Computed values

Calculations on CuAl₂Se₄(101) surface in No. 121 (slab thickness = 4.8 Å) with DFT-PBEsol yield an E_vac − E_F of 5.87 eV. With DFT-PBEsol, we obtain for the (010) surface of SrPt2SnAs in P21/m (8.9 Å film) an E_vac − E_F of 4.04 eV. With DFT-PBEsol, we obtain for BaAu₂GaAl(100) surface in No. 119 (slab thickness = 6.7 Å) (remark: doubtful) an E_vac − E_F of 3.36 eV. Calculations on Au₂AgZn(110) surface in No. 123 (slab thickness = 6.3 Å) with BEEF-vdW (remark: doubtful) yield an E_vac − E_F of 4.66 eV. Calculations on the (11-20) surface of Zr2Sn in P63/mmc (10.0 Å film) with DFT-HSE06 yield an E_vac − E_F of 4.12 eV. Calculations on a sheet of TaW2SnS8 with DFT-PBEsol yield an E_vac − E_F of 5.81 eV. Calculations on the (110) surface of TaCo in Cmcm (4.2 Å film) with DFT-PBEsol yield an E_vac − E_F of 4.13 eV. Calculations on a thin (101)-oriented layer of PtIn₂ (thickness ≈ 11 Å) with DFT-PBEsol yield an E_vac − E_F of 4.37 eV.